Computed values

Task: estimate the HSE06 (partly with r²SCAN force constants) + T-matrix and Boltzmann transport result for substitutional Se on the N site (Se$_\text{N}$) in wurtzite aluminum nitride (space group P6$_{3}$mc) (charge state +1, free-carrier scattering neglected, defect concentration 1 × 10²⁰ cm⁻³, T = 300 K, RTA) (remark: the same calculation in r2SCAN missed its lab check on dopants that give free carriers; the defect's scattering is probably a little low).
Answer: ν at 50% cumulative κ$_{L}$ 3.3 THz and phonon MFP at 50% thermal conductivity accumulation 160 nm

Task: estimate the HSE06 (partly with r²SCAN force constants) + T-matrix and Boltzmann transport result for substitutional Sb on the Si site (Sb$_\text{Si}$) in 3C-silicon carbide (charge state +1, free-carrier scattering neglected, defect concentration 1 × 10²⁰ cm⁻³, T = 300 K, RTA) (remark: the same calculation in r2SCAN missed its lab check on dopants that give free carriers; the defect's scattering is probably a little low; may not be converged in the phonon mesh; from a small supercell, whose images affect the defect strongly).
Answer: ν at 50% cumulative κ$_{L}$ 2.7 THz and phonon MFP at 50% thermal conductivity accumulation 630 nm